Computed values

Task: estimate the DFT (PBEsol) result for a Janus monolayer of SnS-type Si₂STe with the SiS half above and the SiTe half below (in a form with the polar displacement turned along the zigzag axis, on the polar form's lattice) (remark: not checked against measurements; the gap closes away from the polar form, so it's sensitive to the k-mesh; the gap closes, so it's sensitive to the k-mesh).
Answer: total energy minus that of the polar form 145.03 meV per 4-atom cell

Task: estimate the r2SCAN+rVV10 result for an SnS-type monolayer of PbGeTe₂ (Ge and Te above, Pb and Te below) (in a form with the polar displacement along the diagonal, on its own relaxed lattice) (remark: not checked against measurements).
Answer: total energy minus that of the polar form 24.96 meV per 4-atom cell